First-principles data

CdMg₁₄O₁₆Zn (space group #123) by r²SCAN => Cd-site V_zz -7.54 ×10²¹ V/m², EFG asymmetry parameter η at the Cd site 0.00, Zn-site V_zz 0.52 ×10²¹ V/m², EFG asymmetry parameter η at the Zn site 0.00, magnitude of C_Q(Zn) 1.52 MHz, highest nuclear quadrupole resonance frequency of zinc 0.457 MHz
Cu₂PdZr₃ (space group #123) by r²SCAN => number of electrons in occupied 4d states per Zr atom 3.1, occupied Zr 4d band centre relative to E_F -2.13 eV, number of electrons in occupied 4d states per Pd atom 9.2, occupied Pd 4d band centre relative to E_F -3.86 eV, number of electrons in occupied 3d states per Cu atom 9.6, occupied Cu 3d band centre relative to E_F -3.36 eV